formula, symmetry, system, method, remark, magnetic moment per atom [μB/atom]
Gd2Si2O7, "C2/m, #12", external pressure of 10 GPa, BEEF-vdW, -, 1.3
FePdOTe, "P4/nmm, #129", under uniaxial strain of -0.5% in the [110] direction, DFT-PBEsol, -, 0.8
FePd2Cu, P4/mmm, -1.5% uniaxial strain along [001], DFT-PBEsol, -, 0.9
paramontroseite VO2, Pnma, +3.6% shear strain between [001] and [100], TPSS, -, 0.3
PbPd2Mn, "Fm-3m, #225", "(001) biaxial strain, ε∥ = +2.4%, ε⊥ = 0", r²SCAN+SOC, -, 1.1
FeSbS, "Pmn2_1, #31", -, DFT-PBEsol, -, 0.2
VMn2, C2/m, -, DFT-PBEsol, -, 0.1
inverse Heusler AlFeMn2, "F-43m, #216", -, rev-vdW-DF2+SOC, doubtful, 0.3
FeKO3, "R3, #146", -, DFT-PBEsol, -, 0.0
InMn2Ge, "P4/mmm, #123", -, rev-vdW-DF2, -, 1.0
CaIrMnSi2, I-4m2, -, HSE03, -, 0.7
CoBa2O3, "Immm, #71", -, DFT (LDA), -, 0.3
Pt4RhFe, "Amm2, #38", fixed FeRhNi4 cell, DFT-r2SCAN, -, 0.8
HgCdCuAs2O8, "P1, #1", -, DFT (LDA), -, 0.0
CoNiTe2O2, P4mm, +1.2% biaxial strain in the (001) plane, DFT-r2SCAN, -, 0.6
Al3Co4Si, "P4/mmm, #123", -, DFT (LDA), -, 0.1